At the hybrid DFT (HSE06) level, Ti2Pd2GaSb (titanium palladium gallium antimonide) (space group Pmm2) shows a mass density of 7.543 g/cc and an average nearest-neighbor distance of 2.610 Å.
According to DFT (r2SCAN), intermetallic Cu2NiSn3 (space group Cmmm) has a mass density of 8.218 g/cc, an average nearest-neighbor distance of 2.636 Å, an a-axis length of 5.235 Å, a lattice parameter b of 9.487 Å, a lattice constant c of 4.409 Å and a mean distance between the copper site and the 10 closest atoms of 2.689 Å.
According to DFT (PBEsol), intermetallic CuZn (space group Pmmn) has a mass density of 8.651 g/cc, an average nearest-neighbor distance of 2.525 Å, an a-axis length of 2.635 Å, a lattice parameter b of 3.615 Å, a lattice constant c of 5.197 Å and a mean distance between the copper site and the 12 closest atoms of 2.584 Å. In the lab, CuZn (zhanghengite, Pm-3m) shows a density of 8.32 g/cm³ (calculated from X-ray cell).
According to DFT (r2SCAN), intermetallic TiFeGa (space group I4mm) (remark: doubtful) has a mass density of 6.880 g/cc, an average nearest-neighbor distance of 2.610 Å, an a-axis length of 3.185 Å, a lattice constant c of 8.254 Å and a mean distance between the titanium site and the 13 closest atoms of 2.788 Å.
At the rev-vdW-DF2 level, AlSF (space group P-1) shows a mass density of 2.547 g/cc, an average nearest-neighbor distance of 1.994 Å, an a-axis length of 3.573 Å, a lattice parameter b of 5.437 Å, a lattice constant c of 5.744 Å and a mean distance between the sulfur site and the 3 closest atoms of 2.319 Å.
At the DFT (r2SCAN) level, Y5Ga3N8 (yttrium gallium nitride) (space group C222) shows a mass density of 6.129 g/cc, an average nearest-neighbor distance of 2.187 Å, an a-axis length of 6.782 Å, a lattice parameter b of 9.006 Å, a lattice constant c of 6.793 Å and a mean distance between the yttrium site and the 6 closest atoms of 2.388 Å.
According to DFT (PBEsol), NaBiS2 (sodium bismuth sulfide) (space group P4/mmm) has a mass density of 5.494 g/cc, an average nearest-neighbor distance of 2.748 Å, an a-axis length of 4.035 Å, a lattice constant c of 5.496 Å and a minimum Bi–neighbor distance d_min of 2.748 Å.
At the DFT (PBEsol) level, ordered InP0.25Sb0.75 (space group I222) shows a mass density of 7.076 g/cc, an average nearest-neighbor distance of 2.808 Å, an a-axis length of 3.169 Å, a lattice parameter b of 7.995 Å, a lattice constant c of 15.85 Å and a mean distance between the phosphorus site and the 6 closest atoms of 2.864 Å.
According to DFT (PBEsol), CsBi2NbSe6 (space group C2/m) has a mass density of 5.721 g/cc, an average nearest-neighbor distance of 2.700 Å, an a-axis length of 21.17 Å, a lattice parameter b of 7.375 Å, a lattice constant c of 9.075 Å and a conventional unit cell angle β of 113.7 deg.
At the DFT (r2SCAN) level, Sc6RuSe2 (scandium ruthenium selenide) (space group P-62m) shows a mass density of 4.853 g/cc, an average nearest-neighbor distance of 2.791 Å, an a-axis length of 7.453 Å, a lattice constant c of 3.761 Å and a mean distance between the ruthenium site and the 6 closest atoms of 2.635 Å.
According to DFT (r2SCAN), Cr2CdC (space group R3m) has a mass density of 7.360 g/cc, an average nearest-neighbor distance of 2.220 Å, an a-axis length of 2.962 Å, a lattice constant c of 20.35 Å and a mean distance between the cadmium site and the 12 closest atoms of 2.949 Å.
According to DFT (r2SCAN), SrNiP6 (space group C2/m) has a mass density of 3.450 g/cc, an average nearest-neighbor distance of 2.315 Å, an a-axis length of 7.702 Å, a lattice parameter b of 8.038 Å, a lattice constant c of 5.985 Å and a conventional unit cell angle β of 120.4 deg.
At the DFT (r2SCAN) level, HfCr2N (hafnium chromium nitride) (space group Cm) (remark: doubtful) shows a mass density of 9.144 g/cc, an average nearest-neighbor distance of 2.054 Å, an a-axis length of 8.290 Å, a lattice parameter b of 4.414 Å, a lattice constant c of 5.906 Å and a conventional unit cell angle β of 94.68 deg.
At the DFT (r2SCAN) level, Ni4GaSn2Sb (nickel gallium tin antimonide) (space group I4/mmm) shows a mass density of 8.132 g/cc, an average nearest-neighbor distance of 2.496 Å, an a-axis length of 5.120 Å, a lattice constant c of 10.34 Å and a mean distance between the gallium site and the 6 closest atoms of 2.502 Å.
At the DFT (r2SCAN) level, V2Pt6B (vanadium platinum boride) (space group Fm-3m) shows a mass density of 16.29 g/cc, an average nearest-neighbor distance of 2.250 Å, an a-axis length of 8.059 Å and a mean distance between the vanadium site and the 12 closest atoms of 2.850 Å.
According to DFT (PBEsol), intermetallic Cr3Ga2 (space group P4/mbm) (remark: not the ground state) has a mass density of 7.671 g/cc, an average nearest-neighbor distance of 2.398 Å, an a-axis length of 6.422 Å, a lattice constant c of 3.102 Å and a Ga-site bond distance averaged over the first neighbor shell of 2.372 Å.
According to DFT (r2SCAN), intermetallic NbTi4Mo5 (space group P4/mmm) has a mass density of 7.973 g/cc, an average nearest-neighbor distance of 2.739 Å, an a-axis length of 3.177 Å, a lattice constant c of 15.77 Å and a mean distance between the titanium site and the 8 closest atoms of 2.741 Å.
According to DFT (r2SCAN), Ba3Mg2Cu2As4 (barium magnesium copper arsenide) (space group P-3m1) has a mass density of 5.170 g/cc, an average nearest-neighbor distance of 2.812 Å, an a-axis length of 4.405 Å, a lattice constant c of 16.96 Å and a Ba-site bond distance averaged over the first neighbor shell of 3.401 Å.
At the r2SCAN+D3(BJ) level, PbTeS4 (space group P2/m) shows a mass density of 5.298 g/cc, an average nearest-neighbor distance of 2.674 Å, an a-axis length of 5.838 Å, a lattice parameter b of 3.811 Å, a lattice constant c of 6.526 Å and a conventional unit cell angle β of 91.49 deg.
At the DFT (r2SCAN) level, ZnSn2Se3 (zinc tin selenide) (space group I4/mmm) shows a mass density of 5.840 g/cc, an average nearest-neighbor distance of 2.601 Å, an a-axis length of 4.201 Å, a lattice constant c of 17.39 Å and a mean distance between the zinc site and the 6 closest atoms of 2.804 Å.
At the DFT (PBEsol) level, intermetallic NpCo2 (space group Fd-3m) (+1.5% (001) biaxial strain) shows a mass density of 15.18 g/cc, an average nearest-neighbor distance of 2.497 Å, a d_min(Np–first shell) of 2.740 Å, a maximum first-shell Np–neighbour separation r_max of 2.934 Å and a strain perpendicular to the (001) plane of -2.731 %.
According to DFT (r2SCAN), C15 HfNi2 (space group Fd-3m) (remark: doubtful: two programs disagree under PBEsol) has a mass density of 12.15 g/cc.
At the DFT (r2SCAN) level, Nb6C5S (space group P-31m) shows a mass density of 7.509 g/cc, an average nearest-neighbor distance of 2.246 Å, an a-axis length of 5.453 Å, a lattice constant c of 5.579 Å and a mean distance between the sulfur site and the 6 closest atoms of 2.427 Å.
According to hybrid DFT (HSE06), PbSrAsSbO6 (space group F-43m) has a mass density of 7.335 g/cc, an average nearest-neighbor distance of 2.089 Å, an a-axis length of 8.103 Å and a mean distance between the arsenic site and the 6 closest atoms of 1.850 Å.
According to DFT (PBEsol), intermetallic YZn4Ga (space group Cmmm) has a mass density of 7.015 g/cc, an average nearest-neighbor distance of 2.629 Å, an a-axis length of 5.175 Å, a lattice parameter b of 9.308 Å, a lattice constant c of 4.129 Å and a Zn-site bond distance averaged over the first neighbor shell of 2.573 Å.
According to DFT (PBEsol), A15 V3Ga (space group Pm-3n) (magnetic moments reversed on every other (111) plane) has a mass density of 7.010 g/cc and an average nearest-neighbor distance of 2.432 Å. Measurements on V3Ga (Pm-3n) find a density of 6.64 g/cm³ (x-ray lattice parameters).
According to DFT (r2SCAN), CsGa5S8 (cesium gallium sulfide) (space group C2/m) has a mass density of 3.746 g/cc, an average nearest-neighbor distance of 2.383 Å, an a-axis length of 18.85 Å, a lattice parameter b of 3.559 Å, a lattice constant c of 9.755 Å and a conventional unit cell angle β of 91.50 deg.
At the DFT (r2SCAN) level, intermetallic NbWCo9Cu (space group R3m) shows a mass density of 10.46 g/cc, an average nearest-neighbor distance of 2.477 Å, an a-axis length of 5.075 Å, a lattice constant c of 18.58 Å and a mean distance between the niobium site and the 12 closest atoms of 2.559 Å.
According to DFT (r2SCAN), rock-salt TaC (space group Fm-3m) (+0.8% biaxial strain in the (001) plane) has a mass density of 14.18 g/cc, an average nearest-neighbor distance of 2.229 Å, a d_min(C–first shell) of 2.229 Å, a maximum first-shell C–neighbour separation r_max of 2.252 Å and a strain perpendicular to the (001) plane of -0.230 %. In experiments on unstrained TaC (fcc, Fm-3m), the density is 14.5 g/cm³.
At the DFT (r2SCAN) level, K2ZrTaO6 (space group Fm-3m) (+2.25% biaxial strain in the (001) plane) shows a mass density of 5.235 g/cc, an average nearest-neighbor distance of 2.192 Å, a d_min(O–first shell) of 1.976 Å, a maximum first-shell O–neighbour separation r_max of 2.156 Å and a strain perpendicular to the (001) plane of -0.808 %.
At the DFT (PBEsol) level, intermetallic Ti3Ru4Ir2Al3 (space group P-3m1) shows a mass density of 10.22 g/cc, an average nearest-neighbor distance of 2.579 Å, an a-axis length of 4.269 Å, a lattice constant c of 10.43 Å and a mean distance between the iridium site and the 8 closest atoms of 2.631 Å.
According to DFT (r2SCAN), intermetallic CoFe (space group Pnma) has a mass density of 8.272 g/cc, an average nearest-neighbor distance of 2.354 Å, an a-axis length of 4.688 Å, a lattice parameter b of 4.084 Å, a lattice constant c of 4.813 Å and a mean distance between the iron site and the 12 closest atoms of 2.557 Å. In the lab, CoFe (phase not stated) shows a density of 8.3 g/cm³ (Permendur, nominal 50% Co).